First-principles data

tetragonal Sc₅Al₃N₈ (P4mm) was studied in PBEsol, where its B0 equals 220 GPa.

tetragonal TiIrO₄ (I4₁md) was studied in MACE-MPA-0 (machine-learned potential), where its B0 equals 216 GPa.

Within MACE-MPA-0 (machine-learned potential), tetragonal Sm₂CrMoO₈ (I4̄m2) is found to have a B0 of 118 GPa.

Within PBEsol, trigonal BaSrNiF₆ (P3m1) is found to have a B0 of 82 GPa.

Within PET-OMat-S (machine-learned potential), tetragonal LaIr₄Ge₆ (I4̄2m) is found to have a B0 of 142 GPa.

Within PET-OMat-S (machine-learned potential), triclinic MgCd₃AsSe₂I (P1) is found to have a B0 of 36 GPa.

tetragonal CaLaCo₄As₄ (P4/mmm) was studied in PBEsol, where its B0 equals 106 GPa.

monoclinic Li₂GeZrSe₄ (P2/m) was studied in MACE-MPA-0 (machine-learned potential), where its B0 equals 42 GPa.